Computed values

tetragonal GeSi3C4 in P-4m2, #115, -1.5% [001] uniaxial strain; GFN1-xTB (tight binding); strain energy Es: 1.892 meV atom⁻¹; applied uniaxial stress (σ > 0 for tension): -3.485 GPa
sphalerite-type CdSe, +2% [110] uniaxial strain, lateral dimensions fixed; r²SCAN; strain energy Es: 2.305 meV atom⁻¹; applied uniaxial stress (σ > 0 for tension): 1.511 GPa
rhombohedral Al2O3 (aluminum oxide) in R3m, #160, +3% biaxial strain parallel to (0001); r²SCAN; strain energy Es: 27.11 meV atom⁻¹; ⟨σ∥⟩ (tension positive): 15.48 GPa
MgCd2S2Se in I-4m2, +1.6% biaxial strain in the (001) plane; PET-MAD-S 1.6 (machine-learned potential); strain energy Es: 1.779 meV atom⁻¹; ⟨σ∥⟩ (tension positive): 0.695 GPa